DFT results

DFT (r2SCAN) gives SrFeTeO6 (C2) (start: r²SCAN) a r²SCAN bandgap before the G₀W₀ correction of 0.86 eV.
DFT (r2SCAN) predicts that NaYMnWO6 (P21) (start: r²SCAN) has a r²SCAN bandgap before the G₀W₀ correction of 2.00 eV.
DFT (r2SCAN) predicts that CrVO3 (R3c) (start: r²SCAN) has a r²SCAN bandgap before the G₀W₀ correction of 0.90 eV.
DFT (r2SCAN) predicts that quadruple perovskite SrCu3Sn4O12 (start: r²SCAN) has a r²SCAN bandgap before the G₀W₀ correction of 1.69 eV.
DFT (r2SCAN) gives MgMnO3 ilmenite (start: r²SCAN) a r²SCAN bandgap before the G₀W₀ correction of 2.50 eV.
DFT (r2SCAN) gives TiV2O4 (Fd-3m) (start: r²SCAN) a r²SCAN bandgap before the G₀W₀ correction of 0.87 eV.